Compound	Case	Functional	Remark	Result
non-crystalline Ta2O5 (OH coverage 4.7 nm⁻²) carrying the Ru(chd)(CO)2* fragment of Ru(chd)(CO)3 → Ru(chd)(CO)2* + CO	H2 adsorbed, in-plane cell area 1.27 nm²	transition-state theory on optB88-vdW//r²SCAN+rVV10	not checked against measurements; one patch of a glass that a learned potential made; the precursor's own reaction is doubtful; the slab has a lower form	k_B T² d ln k_des/dT for molecular desorption at 250 °C 0.02 eV; decadic logarithm of the molecular desorption rate constant in s⁻¹ at 150 °C 12.4; decadic logarithm of the molecular desorption rate constant in s⁻¹ at 250 °C 12.5; decadic logarithm of the molecular desorption rate constant in s⁻¹ at 350 °C 12.5; decadic logarithm of the molecular desorption rate constant in s⁻¹ at 450 °C 12.5
Si(100) (2×1) reconstructed surface with every dimer atom capped by one H	reaction Si-H* + MoO2Cl2 → Si-MoO2Cl* + HCl (with one of its O inserted into a bond of the surface), 1.18 nm² surface unit cell, gas-phase pressure of 10 Pa	transition-state theory on rev-vdW-DF2//r²SCAN+rVV10	not checked against measurements; a lower, reacted state exists; a structure isn't fully relaxed; other bonds change too; with estimated vibrations	Arrhenius activation energy for desorption of the gaseous product at 250 °C 0.38 eV; log10 of the first-order rate constant for desorption of the gaseous product in s⁻¹ at 250 °C 10.8
hydroxylated monoclinic HfO2(-111), with 2.3 terminal OH and 2.3 bridging OH per nm²	reaction O-H* + Hf(NMe2)4 → O-Hf(NMe2)3* + HNMe2 (Hf(NMe2)4 = tetrakis(dimethylamido)hafnium) at a full inhibitor layer of (dimethylamino)trimethylsilane (bound by SiMe3(NMe2) + H* → SiC3H9* + C2H7N; 3.1 per nm²), 1.31 nm² cell, gas at 10 Pa	transition-state theory on ωB97M-V//r²SCAN+rVV10	not checked against measurements; from a constrained structure, not a true saddle; the final products' energy is unknown; with estimated vibrations	log10 of the site-normalized net reaction rate in s⁻¹ at 150 °C, with competing channels neglected -53.1; log10 of the site-normalized net reaction rate in s⁻¹ at 250 °C, with competing channels neglected -44.6; log10 of the site-normalized net reaction rate in s⁻¹ at 350 °C, with competing channels neglected -38.8
amorphous Al2O3 with a surface F density of 7.2 nm⁻²	reaction [C6H7N]* + MoCl5 → [C6H7N]·MoCl5 at a full inhibitor layer of aniline (bound by aniline → aniline*; 0.9 per nm²), 1.11 nm² surface unit cell, gas-phase pressure of 10 Pa	transition-state theory on HSE06-D3(BJ)//r²SCAN+rVV10	not checked against measurements; one patch of a glass that a learned potential made; the slab has a lower form; with estimated vibrations	log10 of the site-normalized net reaction rate in s⁻¹ at 250 °C, with competing channels neglected -5.2; log10 of the site-normalized net reaction rate in s⁻¹ at 400 °C, with competing channels neglected -3.4; log10 of the site-normalized net reaction rate in s⁻¹ at 550 °C, with competing channels neglected -3.0